An Al atom (bonded to 3 O at 1.75 to 1.77 Å and 1 N at 1.88 Å; bonded to the added N; 1.8 Å into the amorphous Al2O3 from the interface) at an O vacancy with 2 N in place of 2 O beside it (charge +3; spin moment 1 μB; 0.5 Å into the amorphous Al2O3 from the interface) in a stack of non-crystalline Al$_2$O$_3$ layer over a non-crystalline InGaZnO$_4$ underlayer was studied in HSE06 (remark: one small model of the interface; includes a wider rearrangement of the stack; an unsure alignment; atoms move off their sites), where its intrinsic-atomic-orbital (IAO) charge of Al (ground state) equals 1.31 e.
An Al atom (bonded to 3 O at 1.74 to 1.77 Å and 1 N at 1.81 Å; bonded to the added N; 0.3 Å into the amorphous InGa3Zn2O8 from the interface) at an O vacancy with added NH (charge 0; 0.6 Å into the amorphous Al2O3 from the interface) in a stack of non-crystalline Al$_2$O$_3$ layer over a non-crystalline InGa$_3$Zn$_2$O$_8$ underlayer was studied in HSE06 (remark: one small model of the interface; includes a wider rearrangement of the stack), where its intrinsic-atomic-orbital (IAO) charge of Al (ground state) equals 1.25 e.